Computed values

compound, case, method, remark, calculated band gap of the slab (before the kick) [eV]
"OH-terminated a-InGaZnO4, reconstructed, with 3.4 Cl/nm² substituted for OH", "recoil ejection of Zn from the surface, Zn pushed directly away from the surface along its normal, 3 Zn-O and 1 Zn-Cl bonds holding it, 1.79 Å beneath the uppermost atom, 1.16 nm² cell at 0 K", r²SCAN, a learned potential made the glass; on a coarse k-mesh that may miss the band edges, 2.18
"rearranged form of fluorinated monoclinic HfO2(-111), with F, then modified (O replaced by 2 F: 4.6 per nm²)", "recoil ejection of HfF4 from the surface, kick along the outward normal to the entire HfF4 group with the ligands it shares with neighbours, 2 Hf–F and 2 F–Hf surface bonds, Hf 1.26 Å beneath the top atom, cell area 1.31 nm², 0 K", r²SCAN, on a coarse k-mesh that may miss the band edges, 5.18
"α-cristobalite SiO2(101), 2.4 nm⁻² OSiMe3 + 2.4 nm⁻² OH", "recoil ejection of Si(CH3)3 from the surface, surface-normal impulse toward the vacuum on all of Si(CH3)3, linked to the slab by 1 Si–O bond, its Si located 2.25 Å below the uppermost atom, 1.63 nm² cell at 0 K", r²SCAN, on a coarse k-mesh that may miss the band edges, 6.01